Calculated properties

| formula | symmetry | case | method | remark | result |
|---|---|---|---|---|---|
| AgZn2GaS4 | Pmn2_1 | - | r2SCAN+rVV10 | - | density 4.47 g/cm³; energy above competing phases 8 meV/atom; cohesive energy 3.52 eV/atom |
| U3Si | I4/mmm | element: U | r2SCAN, harmonic | - | lowest optical phonon at Γ (negative if imaginary) by r2SCAN 42 cm⁻¹; highest phonon at Γ without the LO shift by r2SCAN 298 cm⁻¹; lowest phonon among the waves that double the cell (negative if imaginary) by r2SCAN 58 cm⁻¹; most imaginary phonon (negative, or 0 if there is none) by r2SCAN 0 cm⁻¹; top of the phonon spectrum by r2SCAN 298 cm⁻¹; mean phonon frequency by r2SCAN 140 cm⁻¹ |
| FePS3 (iron thiophosphate) | C2/m | - | DFT-HSE06 | - | calculated band gap 2.61 eV |
| RaZrO3(100) | Pm-3m | - | DFT-r2SCAN | - | surface energy 1.13 J/m² |
| indium orthovanadate-I | - | - | DD-RSH-CAM with spin-orbit coupling | - | calculated excess of the least direct gap over the band gap by DD-RSH-CAM 0.10 eV |
| Pa2Sn4O9 | I4/m | - | DFT-r2SCAN | - | bulk modulus 47 GPa |
| MnFe3PtB4 | P4_2mc | - | DFT-r2SCAN | - | largest atomic moment 2.89 μB; magnetisation 0.00 T; size of the spin polarisation at Fermi level 0.00 %; lead of parallel spins over the best other order -31 meV per magnetic atom |
| Co4Ni4Pd | I4/mmm | - | DFT-r2SCAN | - | density 9.56 g/cm³; energy above competing phases 40 meV/atom; cohesive energy 4.61 eV/atom; states at Fermi level 0.79 per eV per atom |
| Bi2SO5 | C2 | - | r2SCAN+rVV10 | - | formation energy -1.46 eV per atom |
| CsPbBSe3 | Pnma | no spin | r2SCAN+rVV10 | - | volume 33.1 Å³ per atom |
| La2NiO5 | Pc | - | r2SCAN+U | - | formation energy -2.69 eV per atom |
| RbFeO2 (rubidium ferrite) | Pna2_1 | element: Fe | DFT-r2SCAN | - | range of the isomer shifts of ⁵⁷Fe's sites 0.00 mm/s; quadrupole splitting of ⁵⁷Fe 0.17 mm/s |
| BiPtO4 | Pbcn | - | r2SCAN+rVV10 | - | density 9.83 g/cm³; energy above competing phases 78 meV/atom; cohesive energy 4.27 eV/atom; states at Fermi level 0.24 per eV per atom |
| Ga2GeTe4 | Fd-3m | - | r2SCAN+rVV10 | - | magnetic moment 0.00 μB per atom |
| CuCoO3 | P-1 | - | r2SCAN+U+rVV10 | - | formation energy -0.82 eV per atom |
| CrVSiO5 | C2/c | - | DFT-r2SCAN | the magnetic order is undecided | magnetic moment 0.00 μB per atom |
| K2Fe2VO5(PO4) | C2/m | - | r2SCAN+U | - | lead of parallel spins over the best other order -27 meV per magnetic atom |
| NiV2O5 | P-1 | - | r2SCAN+U | - | volume 11.0 Å³ per atom |
| CaPb2SnTe2Se2 | P4/mmm | - | r2SCAN+rVV10 | - | formation energy -0.87 eV per atom |
| Cu3ScO6 | Cmmm | - | r2SCAN+U | - | formation energy -1.35 eV per atom |
| SnGe2 | P4_2/ncm | - | DFT-r2SCAN | - | magnetic moment 0.00 μB per atom |
| Mn7ScS8 | Fm-3m | - | DFT-r2SCAN | - | shear modulus 48 GPa; Young's modulus 121 GPa |
| Sr3Au2O4 | C2/m | - | DFT-r2SCAN | - | calculated band gap 2.94 eV |
| Pt4Ge5 | Pmn2_1 | - | DFT-r2SCAN | - | formation energy -0.42 eV per atom |
| SrCaNd2Co4 | Pmm2 | - | DFT-r2SCAN | - | formation energy 0.12 eV per atom |
| ScMnAl | P4/nmm | - | r2SCAN+rVV10 | - | largest atomic moment 3.62 μB; magnetisation 0.00 T; size of the spin polarisation at Fermi level 0.00 %; lead of parallel spins over the best other order -131 meV per magnetic atom |
| Mo7B2 | P-4m2 | - | DFT-r2SCAN | - | volume 13.3 Å³ per atom |
| LaYCo2C2 | P-4m2 | - | DFT-r2SCAN | - | formation energy -0.29 eV per atom |
| AgGaAl2(10-11) | R-3m | - | DFT-r2SCAN | - | surface energy 0.72 J/m² |
| Li2Ba4TiTcO6F6 | I4/mmm | - | r2SCAN+rVV10 | - | calculated band gap 1.39 eV |
| Zr3S | Cm | - | DFT-r2SCAN | - | formation energy -0.81 eV per atom |
| Na2CuP | Cmcm | - | r2SCAN+rVV10 | - | bulk modulus 39 GPa |